9R-barium ruthenate
functional: SCAN
energy of formation: -2.08 eV/atom

tetragonal TlS (I4/mcm)
functional: B3LYP
energy of formation: -0.29 eV/atom
experiment: formation enthalpy -52.72 kJ/mol (298 K)

ZrGeTe4 (Cmc21)
functional: vdW-DF3-opt2
energy of formation: -0.52 eV/atom

chalcopyrite CuGaS2 (I-42d)
functional: revPBE
energy of formation: -0.54 eV/atom